- Ta₂Pt₉In intermetallic in #123, neutral tantalum-on-platinum antisite (site 4 of 4), 24-atom cell: r²SCAN+SOC density of states within about 0.4 eV of the Fermi level 0.467 states/eV per atom
- BaMg₂Ga₆ intermetallic in #71, (100) surface, 4.3 Å film: r2SCAN mean distance to the nearest neighbour 2.648 Å, distance between the film's outermost nuclei 3.338 Å, shortest distance between two atoms 2.510 Å